Computed values

According to r2SCAN+rVV10, Sc3Ga2N5 (R-3m, #166) has a calculated smallest valence-to-conduction band gap at the same k-point of 1.977 eV.
According to optB88-vdW, Nb2Ta2CN3 (P3m1, #156) (fixed Nb2Mo2CN3 cell) has a calculated band gap of 0.00 eV.